DFT-HSE06 run on Ta2AlC (space group Cm, No. 8) finished: calculated energy band gap = 0.00 eV [experimental value: Ta2AlC (211 MAX phase, P63/mmc): band gap = 0 eV (a metal, no gap)]
DSH run on ordered Hg0.2Zn0.8Se0.2Te0.8 (space group Cm, No. 8), +0.75% (001) biaxial strain finished: calculated energy band gap = 1.61 eV
MS-B86bl run on NbS (space group P-6m2, No. 187), -2% (10-10) biaxial strain finished: calculated energy band gap = 0.00 eV
DFT-HSE06 run on MgBeC4 (space group Cmmm, No. 65) finished: calculated energy band gap = 3.24 eV
DFT-r2SCAN run on AlSiO3 (space group P-31m) finished: calculated energy band gap = 5.89 eV
evGW0@PBEsol run on Cd3HgBe2Te6 (space group P3m1) finished: calculated energy band gap = 1.23 eV
evGW0@r2SCAN run on GaAl5SbAs5 (space group P3m1, No. 156), -4.5% (0001) biaxial strain finished: calculated energy band gap = 0.88 eV
DFT-HSE06 run on KZnP (space group P63/mmc, No. 194), same cell size and shape as RbZnP finished: calculated energy band gap = 1.19 eV
HSE12 run on Cu3N (space group P6322, No. 182), same cell size and shape as Ni3N finished: calculated energy band gap = 0.00 eV [experimental value: unstrained Cu3N (anti-ReO3, Pm-3m): optical gap = 1.92 eV (UV-vis absorption)]
revTPSS run on In2ZnSiN4 (space group Pm) finished: calculated energy band gap = 0.28 eV
HSE03 run on Co2NiAl (space group P4/mmm, No. 123) finished: calculated energy band gap = 0.00 eV
optB86b-vdW run on BeCd2Te3 (space group Cmc21, No. 36), same cell size and shape as BeHg2Te3 finished: calculated energy band gap = 1.31 eV
DFT-HSE06 run on Cs2Ge2O3 (space group R-3m, No. 166), same cell size and shape as Cs2Sn2O3 finished: calculated energy band gap = 1.16 eV
SCAN+rVV10 run on Ru3Zn (space group P4/mmm, No. 123) finished: calculated energy band gap = 0.00 eV
DFT-r2SCAN run on ordered Ge2.5Si0.5N4 (space group F-43m, No. 216), -1.5% (111) biaxial strain finished: calculated energy band gap = 2.53 eV
DFT-HSE06 run on TiCrN2 (space group P4/mmm, No. 123) finished: calculated energy band gap = 0.00 eV